First-principles data

## elementary step BOH* + * → OH* + B* on Mo(110)
harmonic transition-state theory on rev-vdW-DF2 results
remark: this method missed its lab check on barriers
log10 of the forward rate constant in s⁻¹ (200 °C): -2.4
log10 of the forward rate constant in s⁻¹ (300 °C): 0.1
log10 of the forward rate constant in s⁻¹ (400 °C): 1.9
log10 of the backward rate constant in s⁻¹ (300 °C, per site at unit coverages): 1.7

## reaction Ru(tmm)* + O* → Ru(CH2C(CH)CH2)* + OH* on Ru(10-15), tmm: trimethylenemethane
harmonic transition-state theory on rev-vdW-DF2 results
remark: this method missed its lab check on barriers
log10 of the forward rate constant in s⁻¹ (200 °C, per site at unit coverages): -5.5
log10 of the forward rate constant in s⁻¹ (300 °C, per site at unit coverages): -2.4
log10 of the forward rate constant in s⁻¹ (400 °C, per site at unit coverages): -0.1
log10 of the backward rate constant in s⁻¹ (300 °C, per site at unit coverages): -0.2